DFT results

crystal; space group; theory; density of states effective mass for electrons [m_e]; effective density of states in the conduction band at 300 K [cm⁻³]; energy separation between the two lowest conduction bands [eV]; effective mass (holes) [m_e]; hole DOS effective mass [m_e]; VB effective density of states at 300 K [cm⁻³]
strontium bismuth indium selenide (Sr₂BiInSe₅); Cmc2₁; r2SCAN+rVV10; 0.26; 3.4e+18; 0.41; 0.65; 1.2; 3.5e+19
C₂₀H₁₄SSe; P1̄; r2SCAN+rVV10; 11; 9.2e+20; 0.05; 7.9; 12; 1.1e+21
lithium oxide (Li₂O₂); C2/m; r2SCAN meta-GGA; 2.0; 7.1e+19; 4.17; 2.7; 4.2; 2.1e+20
cesium lead fluoride (Cs₆PbF₈); R3̄; r2SCAN meta-GGA; 1.9; 6.7e+19; 0.24; 36; 23; 2.8e+21